crystal	symmetry	system	theory	remark	result
Co₅Pd₂Ni₅	C2/m	-2% isotropic strain within the (010) plane	DFT (r2SCAN)	-	cell length a 10.31 angstrom; lattice constant b 3.717 angstrom; unit-cell edge length c 7.844 angstrom; crystallographic density Dx 9.858 g/cm^3; average distance from each atom to its closest neighbor 2.399 angstrom; shortest Ni nearest-neighbour distance 2.355 angstrom
Ru₉Al	P-6m2	-1.5% isotropic strain within the (11-20) plane	DFT (r2SCAN)	-	mean atomic volume 13.3 Å3/atom
BaSiBr6	Fm-3m	-	hybrid DFT (HSE06)	doubtful	hole conductivity effective mass (directional harmonic mean) 2.000 m0
ZrPt5Ag2	I4/mmm	-	DFT (r2SCAN)	-	DOS near EF (about ±0.2 eV) 0.589 states/eV per atom; G_VRH 66.95 GPa; isotropic Young's modulus in the Voigt–Reuss–Hill (VRH) scheme 179.8 GPa; elastic tensor component C11 265.4 GPa; elastic tensor component C12 156.4 GPa; elastic tensor component C13 160.5 GPa
K₂AgCl	Cmcm	-	mBJ	-	calculated VBM–CBM gap 0.00 eV
Ga₅AlAs₄Sb₂	P3m1	-	r²SCAN-L	doubtful: it includes the strain energy of another functional's geometry	formation energy per atom -0.33 eV atom⁻¹
In8Bi2AsP3	Pm	-	r²SCAN+rVV10	-	formation energy per atom -0.10 eV atom⁻¹
BaIrSiO₆	P312	[0001]–[11-20] shear strain: +2.25%	DFT-PBEsol	-	calculated VBM–CBM gap 0.00 eV
TiW₂S₈	P-3m1	in the unit cell of HfW₂S₈	HSE06+D3(BJ)	-	calculated minimum vertical band gap 0.835 eV
4H-GeC	P63mc	-1.5% uniaxial strain along [0001]	RS-DDH	-	calculated minimum vertical band gap 4.009 eV
FePt₃Cd₂	P4/mmm	in the unit cell of FePt₃Zn₂	DFT (r2SCAN)	-	average distance from each atom to its closest neighbor 2.633 angstrom; mean Cd-site bond distance (CN = 14) 2.843 angstrom
monoclinic RbCN	Cc	at 0.5 GPa	DFT-PBEsol	-	bulk modulus B 16 GPa
Zn₂SeO	P-4m2	-	MACE-MPA-0 (machine-learned potential)	-	bulk modulus B 80 GPa
RbCsAg2Te2	P-3m1	-	DFT (r2SCAN)	-	calculated minimum vertical band gap 0.921 eV
VNbO₅	P4/nmm	ε = +1.5% along [100], all other strain components zero	MN12-SX	-	calculated minimum vertical band gap 3.053 eV
Ta3SiC	Cmcm	-	DFT (r2SCAN)	-	bulk modulus B 255 GPa